{"compound": "clean (-111) face of HfO2 in the monoclinic phase", "system": "surface Hf atom (bonded to 6 O, and to F of the adsorbate; 1.3 Å below the adsorbate-free surface's top heavy atom; one of 2 alike) beside reacted SiF4 (split into F3Si (on Hf and O) and F (on Hf)), adsorbate coverage of 0.76 per nm²", "method": "r2SCAN on r2SCAN+rVV10 geometries", "remark": "other products may be lower", "Bader charge on Hf in the ground state [e]": 2.67, "Bader charge on Hf in the core-hole state, including the charge of the hole [e]": 2.82, "max–min spread in initial-state Hf 4f7/2 chemical shifts among like atoms [eV]": 0.26}